DFT results

In experiments on InGaZnO4 (amorphous), the electron mass is 0.34 m_e. According to mBJ, InGaZnO4 (R3m) has a mean electron effective mass of 0.33 m_e. According to r²SCAN, monoclinic LiIn2S3I (Cm) (using the LiIn2Se3I cell parameters) has a mean electron effective mass of 0.31 m_e. At the r2SCAN+D3(BJ)-ATM level, rhombohedral Cu2ScInO4 (R-3m) shows a mean electron effective mass of 0.64 m_e. According to GGA-PBEsol, monoclinic Sr2Zr3O8 (C2/m) has a mean electron effective mass of 1.22 m_e. At the r²SCAN level, rhombohedral MgSc2SiS6 (R-3) shows a mean electron effective mass of 0.81 m_e. According to TASK, tetragonal MgAl2Se2S2 (P-4) has a mean electron effective mass of 0.45 m_e. According to TM, trigonal Mg2Al2Se5 (P-3m1) (shear strain of +4.5% between the [1-100] and [0001] directions) has a mean electron effective mass of 0.21 m_e. According to HISS, alpha-plumbous oxide (shear strain of +4.5% between the [100] and [001] directions) has a mean electron effective mass of 0.34 m_e. According to DFT-LDA, C6H9InF3NO (P21/c) (remark: doubtful) has a mean electron effective mass of 6.43 m_e. At the N12 level, PbCd2S3 (P3m1) (remark: doubtful) shows a mean electron effective mass of 0.85 m_e. At the rVV10 level, triclinic C4H5BrClN3 (P-1) (P = 1 GPa) (remark: doubtful) shows a mean electron effective mass of 4.07 m_e. According to r²SCAN, monoclinic Y4OTe5 (C2/m) (remark: doubtful: it relaxed to a cell whose proportions differ from the given one's by over 8%) has a mean electron effective mass of 0.57 m_e. At the r²SCAN level, rhombohedral Y6IrO12 (R-3) (under uniaxial strain of +4.5% in the [0001] direction, other dimensions fixed) (remark: doubtful) shows a mean electron effective mass of 2.31 m_e. According to HSE, monoclinic Li2Ga2SiS6 (Cc) has a mean electron effective mass of 0.44 m_e. According to HSE, fergusonite YNbO4 (C2/c) (+3.38% shear strain between [100] and [010]) has a mean electron effective mass of 1.29 m_e. According to TASK, tetragonal calcium zirconium trioxide (CaZrO3) (P4/mbm) has a mean electron effective mass of 0.58 m_e. According to r²SCAN, rhombohedral MgZn4S3Se2 (R3m) has a mean electron effective mass of 0.18 m_e. According to GGA-PBEsol, Na4MgSi2Se6 (C2) (-2% uniaxial strain along [100]) (remark: doubtful) has a mean electron effective mass of 0.73 m_e. According to GAM, MgTl2CdF6 (P4/mmm) (at 3 GPa) has a mean electron effective mass of 0.50 m_e. According to rVV10, triclinic C18H16N2O4 (P-1) (remark: doubtful) has a mean electron effective mass of 2.89 m_e. At the mBEEF level, orthorhombic SrSnS2 (Pmc21) shows a mean electron effective mass of 0.21 m_e. At the AK13 level, rhombohedral Sc6WO12 (R-3) (remark: doubtful) shows a mean electron effective mass of 6.01 m_e. At the r2SCAN+D3(BJ) level, monoclinic C5H5NO3S (P21/c) (P = 6 GPa) shows a mean electron effective mass of 1.60 m_e. According to optB88-vdW, tetragonal Zn4O3S (I-42m) (uniaxial strain ∥ [110]: -0.8%) has a mean electron effective mass of 0.15 m_e.